Calculated properties

amorphous Si3N4 surface with 4.3 NH2 nm⁻² and 4.3 NH nm⁻², MoCl5 adsorbed on a full inhibitor layer of octylphosphonic acid (bound by OctPO3H2 + NH2* → PC8H18O3* + NH3; 4.3 per nm²), 1.16 nm² surface unit cell
functional: transition-state theory on optB88-vdW//r2SCAN+rVV10
remark: not checked against measurements; one patch of a glass that a learned potential made; the slab has a lower form; with estimated vibrations
log10 k_des (k_des in s⁻¹) for desorption of the intact molecule at 250 °C: 11.0
log10 k_des (k_des in s⁻¹) for desorption of the intact molecule at 400 °C: 12.2
log10 k_des (k_des in s⁻¹) for desorption of the intact molecule at 550 °C: 13.0

amorphous SiO2 with 4.1 OH per nm², inhibitor layer of pyridine (bound by pyridine → pyridine*), 1.45 nm² cell, 0.7 molecules per nm²
functional: transition-state theory on r2SCAN+rVV10
remark: this method missed its lab check on layers' densities and losses; one patch of a glass that a learned potential made; the slab has a lower form; this layer may not form
log10 k_des (k_des in s⁻¹) for desorption of the intact molecule at 150 °C: 3.8
log10 k_des (k_des in s⁻¹) for desorption of the intact molecule at 250 °C: 6.3
log10 k_des (k_des in s⁻¹) for desorption of the intact molecule at 350 °C: 7.9
log10 k_des (k_des in s⁻¹) for desorption of the intact molecule at 450 °C: 9.1

Ru (0001), bare, bis(ethylcyclopentadienyl)ruthenium adsorbed on a full inhibitor layer of acetic acid (bound by AcOH → C2H3O2* + ½ H2; 7.6 per nm²), less one molecule per cell,, 1.57 nm² surface unit cell
functional: transition-state theory on optB88-vdW//r2SCAN+rVV10
remark: not checked against measurements; with estimated vibrations
log10 k_des (k_des in s⁻¹) for desorption of the intact molecule at 150 °C: 10.0
log10 k_des (k_des in s⁻¹) for desorption of the intact molecule at 250 °C: 11.6
log10 k_des (k_des in s⁻¹) for desorption of the intact molecule at 350 °C: 12.6

W (110), bare, tetrakis(tert-butoxo)hafnium adsorbed on a full inhibitor layer of acetylacetone (enol) (bound by Hacac → C5H7O2* + ½ H2; 2.7 per nm²), less one molecule per cell,, 1.48 nm² surface unit cell
functional: transition-state theory on rev-vdW-DF2//r2SCAN+rVV10
remark: not checked against measurements; its electronic state is in doubt; with estimated vibrations
log10 k_des (k_des in s⁻¹) for desorption of the intact molecule at 150 °C: 11.7